Calculated properties

According to PBE, Cd$_6$HgTe$_7$ in R3m, rhombohedral (+3% strain applied along the [0001] axis) has an energy relative to the unstrained cell of 4.784 meV/atom and a uniaxial stress, positive in tension of 1.433 GPa.